clean β-Ga2O3(010) surface, surface Ga atom (bonded to 3 O, and to N of the adsorbate; 0.2 Å below the adsorbate-free surface's top heavy atom) beside reacted trisilylamine (split into H8NSi3 (on Ga and O) and H (on Ga)), θ = 0.73 nm⁻² / PBEsol ΔSCF on r2SCAN+rVV10 geometries (remark: its lab check passed, but had no case like this; the surface is metastable, as it has a lower form; other products may be lower) / Ga 2p3/2 binding energy shift relative to the substrate peak: 0.10 eV
Ti2AlC (P63/mmc, No. 194), F trapped at a vacancy of C / RPBE on rescaled r2SCAN geometries (remark: not checked against measurements) / log10 of the vacancy concentration per host atom required to trap 50% of the F at 100 °C: -15.7 / log10 of the vacancy concentration per host atom required to trap 50% of the F at 400 °C: -8.7 / log10 of the vacancy concentration per host atom required to trap 50% of the F at 800 °C: -5.5
α-alumina (R-3c, No. 167), C–vacancy defect pair (C_Al–V_O), net spin moment: 1 μB for charge -2, 0 μB for charge -3, metastable defect configuration for charge -2 / DD-r2SCAN (remark: it has rearranged away from the named sites; the same atoms are lower as another defect; one charge is never the lowest (negative U); a lower electronic state was found; such values missed their lab check) / reorganization energy in charge state -3, from the optimized geometry of charge state -2: 5.19 eV
Al(acac)(CH3)(a) → Al(CH3)(a) + acac(a) on Al-terminated Ni2Al3(10-11), acac: acetylacetonate / harmonic transition-state theory on RPBE//rev-vdW-DF2 (remark: the barrier may be too low, as DFT didn't follow the whole path; DFT didn't follow the whole path) / lg(k_fwd/s⁻¹) at 200 °C: 4.7 / lg(k_fwd/s⁻¹) at 300 °C: 6.2 / lg(k_fwd/s⁻¹) at 400 °C: 7.4 / log10(k_rev/s⁻¹) at 300 °C, per site at unit coverages: 6.9